Simulation summary

Formula  System  Functional  Remark  Result
amorphous In-Ga-Zn oxide (In:Ga:Zn = 4:1:1)  O atom (neighbours Zn at 1.97 Å (which has 4 O), In at 2.09 Å (5 O), In at 2.09 Å (3 O); 3.5 Å from the defect) at an O vacancy holding one H (charge 0; as H on metal; the missing O was bonded to 1 In and 2 Ga; nearest metals In at 1.9 Å, Zn at 2.0 Å, In at 2.4 Å, In at 2.5 Å and Ga at 3.4 Å)  HSE06 on r²SCAN geometries  a learned potential made the glass; the structure isn't a minimum in HSE06; this form is never the stable one in HSE06  net s spin on the atom (in its PAW sphere) 0.005 electrons; net p spin on the atom (in its PAW sphere) 0.061 electrons
am-InGaZnO$_4$  Zn atom (neighbours O at 1.94, 2.00, 2.03 and 2.09 Å; H at 1.72 Å; nearest metal Zn at 2.85 Å; 1.72 Å from the defect) at interstitial H (charge 0; as H on metal; nearest metals Zn at 1.7 Å, In at 2.1 Å, In at 2.7 Å, In at 3.1 Å and Ga at 3.3 Å)  LAK on r²SCAN geometries  a learned potential made the glass; the structure isn't a minimum in HSE06; this form is never the stable one in HSE06  net s spin on the atom (in its PAW sphere) -0.008 electrons; net p spin on the atom (in its PAW sphere) -0.005 electrons; net d spin on the atom (in its PAW sphere) 0.080 electrons